{"compound": "Ta4MoRuC2N4", "space_group": "Cm", "system": "+1.5% biaxial strain in the (001) plane, other dimensions held", "method": "MACE-MPA-0 (machine-learned potential)", "remark": "doubtful: it relaxed to a cell whose proportions differ from the given one's by over 8%", "strain energy [meV per atom]": 6.013, "mean in-plane normal stress in the tension-positive convention [GPa]": 5.504}
{"compound": "Ni3PdPt4Pb4", "space_group": "I4mm", "system": "+3% biaxial strain in the (100) plane", "method": "PET-OMat-S (machine-learned potential)", "strain energy [meV per atom]": 4.609, "mean in-plane normal stress in the tension-positive convention [GPa]": 1.178}
{"compound": "ilmenite-type ZnTiO3", "space_group": "R-3", "system": "+3% biaxial strain in the (0001) plane", "method": "MACE-MPA-0 (machine-learned potential)", "strain energy [meV per atom]": 21.80, "mean in-plane normal stress in the tension-positive convention [GPa]": 10.60}
{"compound": "α-MnSO4", "system": "+1.5% shear strain between [010] and [100]", "method": "MACE-MPA-0 (machine-learned potential)", "strain energy [meV per atom]": 0.215, "τ_shear [GPa]": 0.354}
{"compound": "CSi4", "space_group": "Imm2", "system": "+4.5% biaxial strain in the (001) plane, other dimensions held", "method": "PET-MAD-S 1.6 (machine-learned potential)", "strain energy [meV per atom]": 47.35, "mean in-plane normal stress in the tension-positive convention [GPa]": 10.01}
{"compound": "strontium lutetium iron oxide (Sr2LuFeO6)", "space_group": "Fm-3m", "system": "-2% biaxial strain in the (001) plane", "method": "MACE-MPA-0 (machine-learned potential)", "remark": "not the ground state", "strain energy [meV per atom]": 8.416, "mean in-plane normal stress in the tension-positive convention [GPa]": -5.318}
{"compound": "Fe4Pd3Ni", "space_group": "I4/mmm", "system": "+1.6% biaxial strain in the (001) plane", "method": "EAM (force field)", "strain energy [meV per atom]": 1.436, "mean in-plane normal stress in the tension-positive convention [GPa]": 0.856}
{"compound": "SrGaSiH", "space_group": "P3m1", "system": "-1.2% biaxial strain in the (10-10) plane", "method": "rev-vdW-DF2", "strain energy [meV per atom]": 2.004, "mean in-plane normal stress in the tension-positive convention [GPa]": -1.413}